Computed values

crystal; symmetry; system; theory; remark; surface energy σ [J m⁻²]
(010) Ag2SiSeTe2 surface; No. 36; 11.1 Å slab; DFT (LDA); doubtful: it includes the strain energy of another functional's geometry; 0.28
CaAg2S2; P-3m1; (10-11) surface, 9.5 Å film; DFT (LDA); -; 0.49
(100) Al2ZnW surface; No. 119; 9.2 Å slab; DFT-r2SCAN; -; 2.41
BaSr; P-3m1; (10-10) surface, 14.7 Å film; WC; doubtful: it includes the strain energy of another functional's geometry; 0.37